Simulation summary

Sc5Rh2In4 in Pbam, r²SCAN geometry, c < a < b setting by r²SCAN -> ρλ along the a axis at constant λ 30.9 ×10⁻¹⁶ Ω m², resistivity–mean free path product for transport along b, constant-λ approximation 33.4 ×10⁻¹⁶ Ω m², (ρ₀λ)_c, constant mean free path 14.3 ×10⁻¹⁶ Ω m², resistivity scaling figure of merit ρλ (constant-λ approximation, from orientation-averaged σ) 22.7 ×10⁻¹⁶ Ω m²
Nb5Pt3O in P63/mcm, at the r2SCAN equilibrium geometry by r2SCAN + spin-orbit coupling -> ρλ along the a axis at constant λ 33.2 ×10⁻¹⁶ Ω m², (ρ₀λ)_c, constant mean free path 13.0 ×10⁻¹⁶ Ω m², resistivity scaling figure of merit ρλ (constant-λ approximation, from orientation-averaged σ) 21.9 ×10⁻¹⁶ Ω m²
Rh2Sb in Pnma, r2SCAN structure, axes b < a < c by GGA-PBEsol -> ρλ along the a axis at constant λ 27.6 ×10⁻¹⁶ Ω m², resistivity–mean free path product for transport along b, constant-λ approximation 22.2 ×10⁻¹⁶ Ω m², (ρ₀λ)_c, constant mean free path 17.9 ×10⁻¹⁶ Ω m², resistivity scaling figure of merit ρλ (constant-λ approximation, from orientation-averaged σ) 21.9 ×10⁻¹⁶ Ω m²
Fe2P-type Ni2P, at the r2SCAN equilibrium geometry by r²SCAN -> ρλ along the a axis at constant λ 11.8 ×10⁻¹⁶ Ω m², (ρ₀λ)_c, constant mean free path 12.8 ×10⁻¹⁶ Ω m², resistivity scaling figure of merit ρλ (constant-λ approximation, from orientation-averaged σ) 12.1 ×10⁻¹⁶ Ω m²
cubic Laves phase YIr2, at the r2SCAN equilibrium geometry by r2SCAN + spin-orbit coupling -> ρ₀λ product (constant mean free path approximation) 29.4 ×10⁻¹⁶ Ω m²
LaCoGe3 in I4mm, at the r2SCAN equilibrium geometry by HSE -> ρλ along the a axis at constant λ 22.0 ×10⁻¹⁶ Ω m², (ρ₀λ)_c, constant mean free path 18.3 ×10⁻¹⁶ Ω m², resistivity scaling figure of merit ρλ (constant-λ approximation, from orientation-averaged σ) 20.6 ×10⁻¹⁶ Ω m²
YPtSn in Pnma, at the r2SCAN equilibrium geometry, lattice constants ordered b < a < c by r²SCAN -> ρλ along the a axis at constant λ 25.7 ×10⁻¹⁶ Ω m², resistivity–mean free path product for transport along b, constant-λ approximation 12.5 ×10⁻¹⁶ Ω m², (ρ₀λ)_c, constant mean free path 25.0 ×10⁻¹⁶ Ω m², resistivity scaling figure of merit ρλ (constant-λ approximation, from orientation-averaged σ) 18.8 ×10⁻¹⁶ Ω m²
Mo3B2 in P4/mbm, at the r2SCAN equilibrium geometry by r2SCAN + spin-orbit coupling -> ρλ along the a axis at constant λ 8.42 ×10⁻¹⁶ Ω m², (ρ₀λ)_c, constant mean free path 10.6 ×10⁻¹⁶ Ω m², resistivity scaling figure of merit ρλ (constant-λ approximation, from orientation-averaged σ) 9.03 ×10⁻¹⁶ Ω m²
stage-1 LiC6, at the r2SCAN equilibrium geometry by GGA-PBEsol -> ρλ along the a axis at constant λ 9.42 ×10⁻¹⁶ Ω m², (ρ₀λ)_c, constant mean free path 38.9 ×10⁻¹⁶ Ω m², resistivity scaling figure of merit ρλ (constant-λ approximation, from orientation-averaged σ) 12.6 ×10⁻¹⁶ Ω m²
γ2′-AuCd by r²SCAN (remark: not checked against measurements) -> ρλ along the a axis at constant λ 8.87 ×10⁻¹⁶ Ω m², resistivity–mean free path product for transport along b, constant-λ approximation 9.47 ×10⁻¹⁶ Ω m², (ρ₀λ)_c, constant mean free path 9.61 ×10⁻¹⁶ Ω m², product of bulk resistivity and electron mean free path, averaged over current directions, with constant mean free path 9.30 ×10⁻¹⁶ Ω m²
Ca5Pt2 in C2/c, r2SCAN structure, axes b < c < a by r2SCAN + spin-orbit coupling -> resistivity scaling figure of merit ρλ (constant-λ approximation, from orientation-averaged σ) 29.7 ×10⁻¹⁶ Ω m²
TiS in P-6m2, r2SCAN structure by r²SCAN -> ρλ along the a axis at constant λ 89.0 ×10⁻¹⁶ Ω m², (ρ₀λ)_c, constant mean free path 82.0 ×10⁻¹⁶ Ω m², resistivity scaling figure of merit ρλ (constant-λ approximation, from orientation-averaged σ) 86.6 ×10⁻¹⁶ Ω m²
LaPd2Ga2 in P4/nmm, r2SCAN structure by r2SCAN + spin-orbit coupling (remark: a lower, magnetic state may exist) -> ρλ along the a axis at constant λ 10.0 ×10⁻¹⁶ Ω m², (ρ₀λ)_c, constant mean free path 34.2 ×10⁻¹⁶ Ω m², resistivity scaling figure of merit ρλ (constant-λ approximation, from orientation-averaged σ) 13.1 ×10⁻¹⁶ Ω m²
NbAu2 in P6/mmm by GGA-PBEsol (remark: not checked against measurements; the phonons aren't converged; the lattice has imaginary phonons at 295 K in one or more functionals) -> ρλ along the a axis at constant λ 28.5 ×10⁻¹⁶ Ω m², (ρ₀λ)_c, constant mean free path 8.93 ×10⁻¹⁶ Ω m², product of bulk resistivity and electron mean free path, averaged over current directions, with constant mean free path 16.5 ×10⁻¹⁶ Ω m²
phi-AgIn2, at the r2SCAN equilibrium geometry by r²SCAN -> ρλ along the a axis at constant λ 9.54 ×10⁻¹⁶ Ω m², (ρ₀λ)_c, constant mean free path 9.72 ×10⁻¹⁶ Ω m², resistivity scaling figure of merit ρλ (constant-λ approximation, from orientation-averaged σ) 9.60 ×10⁻¹⁶ Ω m²
NbPd2 in Immm, r2SCAN-relaxed structure, a < b < c by LAK -> ρλ along the a axis at constant λ 6.19 ×10⁻¹⁶ Ω m², resistivity–mean free path product for transport along b, constant-λ approximation 8.23 ×10⁻¹⁶ Ω m², (ρ₀λ)_c, constant mean free path 15.2 ×10⁻¹⁶ Ω m², resistivity scaling figure of merit ρλ (constant-λ approximation, from orientation-averaged σ) 8.60 ×10⁻¹⁶ Ω m²
BaRh2Ge2 in I4/mmm, at the r2SCAN equilibrium geometry by r²SCAN -> ρλ along the a axis at constant λ 36.4 ×10⁻¹⁶ Ω m², (ρ₀λ)_c, constant mean free path 24.2 ×10⁻¹⁶ Ω m², resistivity scaling figure of merit ρλ (constant-λ approximation, from orientation-averaged σ) 31.2 ×10⁻¹⁶ Ω m²
WAlB MAB phase, r²SCAN geometry, c < a < b setting by LAK -> ρλ along the a axis at constant λ 14.5 ×10⁻¹⁶ Ω m², resistivity–mean free path product for transport along b, constant-λ approximation 53.9 ×10⁻¹⁶ Ω m², (ρ₀λ)_c, constant mean free path 24.4 ×10⁻¹⁶ Ω m², resistivity scaling figure of merit ρλ (constant-λ approximation, from orientation-averaged σ) 23.3 ×10⁻¹⁶ Ω m²
LuPtIn in P-62m, at the r2SCAN equilibrium geometry by r2SCAN + spin-orbit coupling -> ρλ along the a axis at constant λ 26.0 ×10⁻¹⁶ Ω m², (ρ₀λ)_c, constant mean free path 10.5 ×10⁻¹⁶ Ω m², resistivity scaling figure of merit ρλ (constant-λ approximation, from orientation-averaged σ) 17.4 ×10⁻¹⁶ Ω m²
LiGa in Fd-3m, r2SCAN structure by r2SCAN + spin-orbit coupling -> ρ₀λ product (constant mean free path approximation) 79.8 ×10⁻¹⁶ Ω m²
ZrNiSi in Pnma, r2SCAN structure, axes b < a < c by LAK -> ρλ along the a axis at constant λ 138 ×10⁻¹⁶ Ω m², resistivity–mean free path product for transport along b, constant-λ approximation 77.7 ×10⁻¹⁶ Ω m², (ρ₀λ)_c, constant mean free path 99.1 ×10⁻¹⁶ Ω m², resistivity scaling figure of merit ρλ (constant-λ approximation, from orientation-averaged σ) 99.4 ×10⁻¹⁶ Ω m²
YNi12B6 in R-3m, at the r2SCAN equilibrium geometry by HSE -> ρλ along the a axis at constant λ 15.1 ×10⁻¹⁶ Ω m², (ρ₀λ)_c, constant mean free path 13.0 ×10⁻¹⁶ Ω m², resistivity scaling figure of merit ρλ (constant-λ approximation, from orientation-averaged σ) 14.3 ×10⁻¹⁶ Ω m²
Nb5Ge3B in P63/mcm, at the r2SCAN equilibrium geometry by LAK -> ρλ along the a axis at constant λ 18.1 ×10⁻¹⁶ Ω m², (ρ₀λ)_c, constant mean free path 13.1 ×10⁻¹⁶ Ω m², resistivity scaling figure of merit ρλ (constant-λ approximation, from orientation-averaged σ) 16.1 ×10⁻¹⁶ Ω m²
ScRuGe in P-62m, at the r2SCAN equilibrium geometry by LAK -> ρλ along the a axis at constant λ 389 ×10⁻¹⁶ Ω m², (ρ₀λ)_c, constant mean free path 10.8 ×10⁻¹⁶ Ω m², resistivity scaling figure of merit ρλ (constant-λ approximation, from orientation-averaged σ) 30.6 ×10⁻¹⁶ Ω m²
Ca2Ni12As7 in P-6, r2SCAN structure by LAK -> ρλ along the a axis at constant λ 30.2 ×10⁻¹⁶ Ω m², (ρ₀λ)_c, constant mean free path 9.97 ×10⁻¹⁶ Ω m², resistivity scaling figure of merit ρλ (constant-λ approximation, from orientation-averaged σ) 18.0 ×10⁻¹⁶ Ω m²
SrAg in Pnma, relaxed using the r2SCAN functional, b the shortest axis and a the longest by LAK -> ρλ along the a axis at constant λ 19.7 ×10⁻¹⁶ Ω m², resistivity–mean free path product for transport along b, constant-λ approximation 17.6 ×10⁻¹⁶ Ω m², (ρ₀λ)_c, constant mean free path 32.4 ×10⁻¹⁶ Ω m², resistivity scaling figure of merit ρλ (constant-λ approximation, from orientation-averaged σ) 21.6 ×10⁻¹⁶ Ω m²
B2 LuZn in Pm-3m, at the r2SCAN equilibrium geometry by LAK -> ρ₀λ product (constant mean free path approximation) 11.1 ×10⁻¹⁶ Ω m²
SrCu2Sn2 in C2/m, relaxed using the r2SCAN functional, b the shortest axis and a the longest by LAK -> resistivity scaling figure of merit ρλ (constant-λ approximation, from orientation-averaged σ) 15.7 ×10⁻¹⁶ Ω m²
eta2-CuAl in C2/m, r2SCAN structure, axes b < c < a by LAK -> resistivity scaling figure of merit ρλ (constant-λ approximation, from orientation-averaged σ) 12.3 ×10⁻¹⁶ Ω m²
Zr2Au2In in P4/mbm, at the r2SCAN equilibrium geometry by HSE -> ρλ along the a axis at constant λ 28.5 ×10⁻¹⁶ Ω m², (ρ₀λ)_c, constant mean free path 11.8 ×10⁻¹⁶ Ω m², resistivity scaling figure of merit ρλ (constant-λ approximation, from orientation-averaged σ) 19.4 ×10⁻¹⁶ Ω m²
CaGaN in P4/nmm, at the r2SCAN equilibrium geometry by LAK -> ρλ along the a axis at constant λ 17.7 ×10⁻¹⁶ Ω m², (ρ₀λ)_c, constant mean free path 122 ×10⁻¹⁶ Ω m², resistivity scaling figure of merit ρλ (constant-λ approximation, from orientation-averaged σ) 24.8 ×10⁻¹⁶ Ω m²
La5Ni2Al3 in Cmcm, r2SCAN structure, axes b < c < a by LAK -> ρλ along the a axis at constant λ 29.9 ×10⁻¹⁶ Ω m², resistivity–mean free path product for transport along b, constant-λ approximation 34.7 ×10⁻¹⁶ Ω m², (ρ₀λ)_c, constant mean free path 23.7 ×10⁻¹⁶ Ω m², resistivity scaling figure of merit ρλ (constant-λ approximation, from orientation-averaged σ) 28.7 ×10⁻¹⁶ Ω m²